Relaxed structures from a DFT study of P on As's site at the As core of the 30° Shockley partial in GaAs (F-43m)

They can include metastable forms and reference structures, such as a clean host or a free molecule. Learned potentials proposed many of the starting structures, and made any amorphous part.

The defect in the dipole's cell (As287Ga288P), relaxed in r2SCAN:
576
Lattice="21.4436 -19.6645 0.9696 20.3312 19.6645 -0.8532 0 0 16.0337" pbc="T T T"
As 12.495 9.408 -0.36
Ga 28.726 10.229 -0.287
As 17.191 6.124 -0.183
As 24.151 6.122 -0.152
Ga 19.512 6.936 -0.151
Ga 26.458 6.937 -0.206
As 19.487 9.391 -0.164
As 26.429 9.39 -0.21
Ga 14.83 10.216 -0.233
Ga 21.804 10.205 -0.158
As 14.856 12.676 -0.206
Ga 24.116 13.477 -0.151
As 21.912 2.851 -0.072
Ga 17.252 3.67 -0.117
Ga 24.218 3.669 -0.098
As 21.806 12.66 -0.122
Ga 17.188 13.488 -0.132
As 24.14 15.932 -0.076
Ga 22.022 0.399 0.045
As 17.253 15.944 -0.046
Ga 19.583 16.778 -0.02
P 12.959 -0.454 0.145
Ga 15.143 0.387 0.056
Ga 26.86 -2.859 0.236
Ga 12.987 -2.847 0.284
As 29.295 -6.937 0.401
As 31.643 -3.585 0.395
Ga 10.738 -6.293 0.469
Ga 31.623 -6.067 0.495
As 10.772 -3.88 0.475
As 8.399 -7 0.595
Ga 6.103 -2.901 0.719
Ga 34 -2.807 0.861
As 6.151 -0.426 0.857
Ga 3.911 0.443 0.966
As 41.226 -0.423 1.099
Ga 38.936 0.412 1.16
As 4.223 2.885 1.204
As 34.162 -0.365 1.279
Ga 6.584 3.688 1.266
As 6.638 6.145 1.369
Ga 34.489 3.748 1.505
As 34.526 6.19 1.535
Ga 8.984 6.928 1.557
Ga 11.329 10.255 1.618
As 11.435 2.795 1.677
As 32.19 2.995 1.674
As 13.69 6.131 1.722
Ga 29.908 6.996 1.671
As 29.892 9.436 1.693
As 9.596 -0.623 1.761
Ga 13.743 3.676 1.797
Ga 27.679 3.677 1.849
As 27.622 6.134 1.79
Ga 16.018 6.945 1.806
As 16.001 9.401 1.785
As 22.962 9.388 1.842
Ga 18.327 10.213 1.838
Ga 25.271 10.201 1.803
As 25.265 12.653 1.834
As 18.43 2.856 1.911
As 25.381 2.855 1.91
Ga 20.743 3.669 1.92
As 20.679 6.122 1.861
Ga 22.992 6.935 1.852
As 18.341 12.669 1.874
Ga 20.661 13.487 1.893
As 23.216 -0.421 2.047
As 30.042 -0.409 1.954
Ga 11.797 0.374 2.029
Ga 25.518 0.402 2.009
As 20.712 15.943 1.976
Ga 23.027 16.774 1.957
As 16.259 -0.417 2.105
Ga 18.561 0.408 2.062
As 18.731 -16.788 2.208
Ga 21.042 -15.957 2.175
As 21.042 -3.685 2.19
Ga 16.406 -2.867 2.218
Ga 23.354 -2.871 2.192
As 21.106 -13.502 2.251
Ga 16.497 -12.667 2.311
Ga 23.426 -12.684 2.261
As 16.501 -10.217 2.334
As 23.449 -10.227 2.289
Ga 18.81 -9.404 2.29
Ga 25.774 -9.414 2.333
As 18.788 -6.952 2.273
As 25.767 -6.957 2.306
Ga 14.151 -6.146 2.345
Ga 21.1 -6.138 2.257
As 14.109 -3.688 2.295
As 28.052 -3.679 2.284
Ga 30.373 -2.821 2.321
Ga 28.093 -6.135 2.378
Ga 9.56 -3.01 2.406
Ga 32.169 0.654 2.376
As 30.45 -10.26 2.484
Ga 11.876 -9.439 2.466
As 11.861 -6.995 2.495
As 32.794 -6.934 2.535
Ga 7.236 -6.2 2.614
As 7.254 -3.756 2.669
Ga 7.503 0.416 2.746
Ga 35.136 -6.149 2.757
As 35.191 -3.691 2.843
Ga 37.547 -2.889 2.937
As 2.837 -0.425 2.974
Ga 0.552 0.421 3.035
As 37.791 -0.435 3.146
Ga 35.508 0.367 3.243
As 7.799 2.828 3.259
As 35.617 2.857 3.46
Ga 10.176 3.576 3.605
As 10.167 6.064 3.592
Ga 33.378 6.99 3.56
As 12.495 9.405 3.65
Ga 31.083 3.847 3.689
As 31.05 6.262 3.679
Ga 12.493 6.931 3.7
Ga 28.737 10.223 3.718
As 14.927 2.853 3.846
As 28.84 2.86 3.841
As 17.19 6.126 3.826
Ga 26.464 6.947 3.799
As 19.49 9.393 3.844
As 26.432 9.398 3.797
Ga 14.827 10.22 3.777
As 14.847 12.683 3.806
As 21.915 2.853 3.933
Ga 17.252 3.672 3.896
Ga 24.218 3.669 3.908
As 24.159 6.123 3.854
Ga 19.512 6.938 3.859
Ga 21.808 10.21 3.85
As 21.818 12.667 3.884
Ga 17.18 13.489 3.881
Ga 24.132 13.487 3.856
As 24.183 15.946 3.929
Ga 22.054 0.402 4.04
Ga 28.912 0.38 3.979
As 17.235 15.945 3.974
Ga 19.563 16.776 3.994
As 19.757 -0.417 4.058
As 26.626 -0.423 4.057
Ga 15.058 0.409 4.088
As 22.186 -16.782 4.173
Ga 17.578 -15.963 4.23
Ga 24.514 -15.952 4.184
As 17.576 -3.689 4.217
As 24.53 -3.692 4.22
Ga 19.877 -2.868 4.184
As 12.735 -0.436 4.182
As 17.639 -13.503 4.298
As 24.584 -13.497 4.269
Ga 19.949 -12.683 4.264
Ga 26.917 -12.685 4.332
As 19.964 -10.226 4.292
Ga 15.347 -9.406 4.348
Ga 22.281 -9.41 4.29
As 15.324 -6.956 4.335
As 22.265 -6.956 4.271
Ga 17.629 -6.141 4.279
Ga 24.585 -6.145 4.295
Ga 12.943 -2.883 4.298
Ga 26.848 -2.867 4.253
As 13.049 -10.239 4.437
As 26.951 -10.223 4.351
As 29.299 -6.934 4.409
As 31.66 -3.583 4.399
Ga 29.286 -9.408 4.46
Ga 10.671 -6.14 4.487
Ga 31.629 -6.066 4.501
As 10.639 -3.661 4.499
As 8.384 -6.993 4.603
Ga 6.171 -2.902 4.721
As 6.42 -0.438 4.815
Ga 34.04 -2.844 4.854
Ga 4.093 0.417 4.937
Ga 32.255 0.649 4.86
As 41.155 -0.424 5.128
Ga 38.866 0.416 5.202
As 4.251 2.873 5.202
As 34.38 -0.431 5.274
Ga 6.599 3.677 5.261
As 6.648 6.138 5.365
Ga 34.51 3.753 5.484
As 34.534 6.194 5.543
As 32.228 2.975 5.638
Ga 8.99 6.926 5.556
Ga 11.329 10.256 5.625
As 11.387 2.785 5.715
As 13.678 6.114 5.735
Ga 29.902 7.004 5.709
As 29.889 9.441 5.714
Ga 13.725 3.651 5.816
Ga 27.669 3.682 5.828
As 27.616 6.137 5.798
Ga 16.01 6.937 5.814
As 15.998 9.395 5.791
Ga 18.326 10.208 5.845
Ga 25.27 10.196 5.813
As 25.258 12.646 5.849
As 30.242 -0.351 5.948
As 18.438 2.857 5.917
As 25.373 2.854 5.919
Ga 20.749 3.67 5.927
As 20.682 6.123 5.868
Ga 22.994 6.934 5.858
As 22.96 9.386 5.85
As 18.343 12.664 5.878
Ga 20.664 13.486 5.896
Ga 18.592 0.408 6.041
Ga 25.479 0.4 6.046
As 20.718 15.943 5.974
Ga 23.034 16.781 5.951
As 16.302 -0.421 6.061
As 23.188 -0.423 6.073
As 18.716 -16.785 6.221
Ga 21.032 -15.955 6.187
As 21.038 -3.686 6.204
Ga 16.41 -2.873 6.21
Ga 23.349 -2.873 6.204
As 21.101 -13.499 6.261
Ga 16.502 -12.664 6.317
Ga 23.421 -12.676 6.271
As 16.502 -10.213 6.346
As 23.45 -10.22 6.298
Ga 18.811 -9.404 6.302
Ga 25.777 -9.407 6.343
As 18.786 -6.952 6.287
As 25.775 -6.948 6.315
Ga 14.16 -6.16 6.345
Ga 21.097 -6.139 6.269
As 14.119 -3.708 6.284
As 28.075 -3.66 6.289
Ga 30.401 -2.784 6.319
Ga 11.627 0.384 6.264
Ga 11.876 -9.444 6.441
As 11.865 -7.003 6.436
Ga 28.104 -6.122 6.385
As 30.452 -10.262 6.489
As 32.79 -6.933 6.546
Ga 7.228 -6.214 6.633
Ga 9.524 -3.009 6.624
As 7.226 -3.774 6.715
Ga 35.13 -6.147 6.777
As 35.176 -3.688 6.879
As 2.873 -0.417 6.913
Ga 7.352 0.434 6.947
Ga 37.527 -2.877 6.958
Ga 0.583 0.421 6.991
As 37.707 -0.417 7.202
As 9.518 -0.615 7.254
Ga 35.411 0.445 7.334
As 7.759 2.853 7.289
As 35.6 2.903 7.48
Ga 10.149 3.603 7.633
As 10.156 6.082 7.606
Ga 33.371 6.994 7.567
Ga 31.085 3.727 7.675
As 31.069 6.18 7.677
Ga 12.49 6.934 7.709
As 12.495 9.407 7.657
Ga 28.723 10.223 7.73
As 28.812 2.884 7.839
As 17.196 6.133 7.834
Ga 26.457 6.935 7.811
As 26.426 9.386 7.807
Ga 14.83 10.216 7.784
As 14.856 12.676 7.811
Ga 28.997 0.439 7.912
As 14.949 2.853 7.853
As 21.912 2.85 7.945
Ga 17.262 3.682 7.899
Ga 24.217 3.669 7.919
As 24.151 6.121 7.865
Ga 19.517 6.942 7.866
As 19.489 9.395 7.853
Ga 21.806 10.207 7.859
As 21.806 12.661 7.894
Ga 17.188 13.488 7.885
Ga 24.115 13.477 7.866
As 24.138 15.931 7.941
As 26.696 -0.411 8.033
As 17.253 15.944 7.97
Ga 19.583 16.778 7.997
As 19.722 -0.416 8.082
Ga 15.213 0.414 8.071
Ga 22.024 0.398 8.062
As 22.194 -16.783 8.172
Ga 17.578 -15.956 8.247
Ga 24.522 -15.955 8.182
As 17.56 -3.685 8.228
As 24.539 -3.684 8.226
Ga 19.865 -2.867 8.195
As 12.968 -0.456 8.159
As 17.637 -13.498 8.31
As 24.588 -13.5 8.268
Ga 19.948 -12.681 8.275
Ga 26.923 -12.695 8.334
As 19.967 -10.225 8.301
Ga 22.284 -9.408 8.299
As 22.27 -6.953 8.279
Ga 17.618 -6.139 8.29
Ga 24.591 -6.139 8.302
Ga 12.987 -2.917 8.303
Ga 26.86 -2.859 8.253
As 13.027 -10.22 8.446
As 26.952 -10.231 8.357
Ga 15.336 -9.41 8.36
As 15.311 -6.958 8.351
As 29.295 -6.938 8.418
As 31.643 -3.586 8.411
Ga 29.285 -9.413 8.467
Ga 10.73 -6.306 8.486
Ga 31.623 -6.067 8.512
As 10.758 -3.897 8.492
As 8.392 -7.008 8.612
Ga 6.101 -2.901 8.736
Ga 34 -2.807 8.878
As 6.141 -0.427 8.876
Ga 3.904 0.443 8.983
As 41.226 -0.423 9.116
Ga 38.936 0.413 9.177
As 4.221 2.885 9.221
As 34.163 -0.365 9.295
Ga 6.583 3.687 9.285
As 6.638 6.144 9.387
Ga 34.488 3.748 9.522
As 34.526 6.19 9.552
Ga 8.984 6.926 9.576
Ga 11.329 10.254 9.635
As 11.429 2.808 9.702
As 32.189 2.995 9.691
As 13.69 6.131 9.739
Ga 29.908 6.994 9.688
As 29.891 9.434 9.71
As 9.584 -0.623 9.781
Ga 13.745 3.675 9.817
As 27.621 6.133 9.807
Ga 16.018 6.946 9.823
As 16.001 9.402 9.802
Ga 25.271 10.2 9.82
As 18.432 2.857 9.928
As 25.381 2.854 9.927
Ga 20.745 3.67 9.937
Ga 27.678 3.677 9.866
As 20.68 6.123 9.879
Ga 22.992 6.935 9.87
As 22.962 9.388 9.859
Ga 18.327 10.213 9.855
As 18.341 12.67 9.892
As 25.263 12.652 9.851
Ga 20.66 13.487 9.91
As 30.041 -0.409 9.971
Ga 25.516 0.401 10.026
As 20.711 15.943 9.994
Ga 23.027 16.774 9.975
As 16.277 -0.415 10.131
As 23.214 -0.42 10.067
Ga 11.765 0.396 10.099
Ga 18.574 0.408 10.087
As 18.73 -16.787 10.225
Ga 21.042 -15.957 10.192
As 21.041 -3.685 10.208
Ga 16.409 -2.868 10.233
Ga 23.354 -2.871 10.209
As 21.106 -13.502 10.268
Ga 16.497 -12.666 10.329
Ga 23.426 -12.684 10.278
As 23.449 -10.227 10.306
Ga 18.809 -9.404 10.308
Ga 25.774 -9.414 10.349
As 18.787 -6.952 10.291
As 25.767 -6.957 10.323
Ga 21.099 -6.138 10.274
As 14.116 -3.704 10.322
As 28.051 -3.68 10.301
Ga 30.372 -2.821 10.337
As 16.5 -10.215 10.353
Ga 14.155 -6.157 10.368
Ga 28.093 -6.136 10.394
Ga 9.557 -3.011 10.424
Ga 32.169 0.654 10.393
As 30.451 -10.261 10.502
Ga 11.875 -9.441 10.483
As 11.861 -6.998 10.512
As 32.794 -6.934 10.552
Ga 7.234 -6.202 10.631
As 7.252 -3.757 10.686
Ga 35.136 -6.149 10.774
Ga 7.495 0.414 10.763
As 35.191 -3.692 10.86
Ga 37.547 -2.889 10.954
As 2.835 -0.425 10.993
Ga 0.551 0.421 11.053
As 37.791 -0.435 11.163
Ga 35.508 0.367 11.26
As 7.799 2.826 11.277
As 35.617 2.857 11.476
Ga 10.175 3.576 11.633
As 10.166 6.065 11.615
Ga 33.378 6.99 11.577
Ga 31.083 3.847 11.706
As 31.05 6.262 11.696
Ga 12.493 6.93 11.718
As 12.495 9.405 11.667
Ga 28.736 10.223 11.735
As 17.19 6.125 11.843
Ga 26.464 6.946 11.817
As 26.432 9.398 11.814
Ga 14.827 10.22 11.794
As 14.847 12.683 11.823
As 14.926 2.853 11.865
As 28.84 2.86 11.858
Ga 17.252 3.671 11.912
Ga 24.218 3.669 11.926
As 24.159 6.123 11.871
Ga 19.512 6.938 11.875
As 19.49 9.393 11.861
Ga 21.808 10.209 11.868
As 21.818 12.666 11.901
Ga 17.18 13.489 11.899
Ga 24.131 13.486 11.874
As 24.183 15.946 11.947
Ga 28.912 0.379 11.996
As 21.915 2.852 11.951
As 17.235 15.944 11.991
Ga 19.563 16.775 12.012
As 19.757 -0.417 12.086
As 26.626 -0.423 12.074
Ga 15.058 0.408 12.105
Ga 22.054 0.402 12.062
As 22.185 -16.782 12.19
Ga 17.578 -15.963 12.247
Ga 24.514 -15.952 12.202
As 17.576 -3.689 12.235
As 24.53 -3.692 12.237
Ga 19.877 -2.868 12.203
As 12.736 -0.436 12.228
As 17.639 -13.503 12.315
As 24.584 -13.497 12.286
Ga 19.949 -12.683 12.281
Ga 26.916 -12.685 12.349
As 19.964 -10.226 12.309
Ga 22.281 -9.41 12.306
As 22.265 -6.956 12.288
Ga 17.629 -6.14 12.297
Ga 24.585 -6.145 12.312
Ga 12.943 -2.883 12.316
Ga 26.848 -2.867 12.27
As 26.951 -10.223 12.368
Ga 15.347 -9.406 12.37
As 15.323 -6.955 12.362
As 29.299 -6.934 12.425
As 31.659 -3.583 12.416
As 13.049 -10.239 12.455
Ga 29.285 -9.407 12.477
Ga 10.671 -6.141 12.502
Ga 31.629 -6.066 12.517
As 10.639 -3.662 12.516
As 8.384 -6.993 12.62
Ga 6.171 -2.902 12.738
As 6.42 -0.438 12.835
Ga 34.04 -2.845 12.87
Ga 32.255 0.649 12.877
Ga 4.094 0.417 12.956
As 41.155 -0.424 13.146
Ga 38.866 0.416 13.219
As 4.251 2.873 13.219
As 34.38 -0.431 13.291
Ga 6.598 3.677 13.277
As 6.648 6.139 13.382
Ga 34.51 3.753 13.501
As 34.534 6.194 13.561
Ga 8.988 6.929 13.576
Ga 11.329 10.257 13.642
As 11.395 2.764 13.742
As 32.228 2.975 13.654
Ga 29.903 7.006 13.727
As 29.89 9.443 13.731
Ga 13.722 3.649 13.836
Ga 27.67 3.682 13.845
As 13.677 6.112 13.752
As 27.617 6.138 13.815
Ga 16.009 6.935 13.831
As 15.998 9.394 13.808
Ga 25.27 10.196 13.83
As 18.435 2.856 13.934
As 25.374 2.854 13.936
Ga 20.747 3.669 13.945
As 20.68 6.121 13.886
Ga 22.993 6.933 13.875
As 22.96 9.386 13.867
Ga 18.325 10.207 13.862
As 25.258 12.646 13.866
As 18.343 12.664 13.896
Ga 20.663 13.486 13.913
As 30.242 -0.351 13.965
As 20.719 15.943 13.991
Ga 23.035 16.78 13.968
As 16.283 -0.42 14.09
As 23.19 -0.424 14.092
Ga 18.579 0.408 14.066
Ga 25.48 0.401 14.064
As 18.716 -16.786 14.238
Ga 21.032 -15.955 14.204
As 21.038 -3.687 14.222
Ga 16.409 -2.87 14.225
Ga 23.35 -2.873 14.221
As 21.101 -13.499 14.278
Ga 16.503 -12.664 14.335
Ga 23.421 -12.676 14.288
As 23.45 -10.221 14.314
Ga 18.811 -9.403 14.319
As 18.786 -6.951 14.305
As 25.775 -6.948 14.331
Ga 21.098 -6.139 14.286
As 14.113 -3.692 14.31
As 28.075 -3.66 14.306
Ga 30.401 -2.784 14.336
Ga 11.664 0.361 14.335
As 16.502 -10.214 14.365
Ga 25.777 -9.406 14.36
Ga 14.156 -6.148 14.369
Ga 28.105 -6.121 14.401
As 30.452 -10.259 14.507
Ga 11.876 -9.442 14.458
As 11.865 -7 14.453
As 32.79 -6.932 14.563
Ga 7.229 -6.214 14.65
Ga 9.525 -3.009 14.641
As 7.227 -3.774 14.731
Ga 35.13 -6.146 14.794
As 35.176 -3.688 14.895
As 2.875 -0.417 14.932
Ga 37.527 -2.877 14.975
Ga 0.584 0.421 15.009
Ga 7.363 0.438 14.961
As 37.707 -0.417 15.219
As 9.529 -0.617 15.276
As 7.764 2.856 15.304
Ga 35.411 0.444 15.351
As 35.6 2.902 15.497
Ga 10.156 3.602 15.648
As 10.157 6.081 15.623
Ga 33.371 6.995 15.584
Ga 31.085 3.728 15.692
As 31.069 6.181 15.694
Ga 12.49 6.935 15.725
Ga 28.999 0.44 15.929
As 14.937 2.836 15.871
As 28.813 2.884 15.856
As 26.698 -0.411 16.05
As 19.72 -0.417 16.099
As 22.194 -16.783 16.189
Ga 24.523 -15.955 16.199
As 17.558 -3.684 16.245
As 24.54 -3.685 16.243
Ga 19.863 -2.868 16.212
Ga 17.579 -15.958 16.264
As 17.638 -13.5 16.327
As 24.588 -13.5 16.285
Ga 19.949 -12.681 16.292
As 19.968 -10.225 16.318
Ga 22.284 -9.408 16.316
As 22.271 -6.953 16.296
Ga 17.618 -6.137 16.307
Ga 24.592 -6.139 16.319
Ga 26.922 -12.695 16.351
As 26.952 -10.23 16.374
Ga 15.336 -9.408 16.377
As 15.311 -6.955 16.368
As 13.028 -10.219 16.463
Ga 29.285 -9.411 16.484
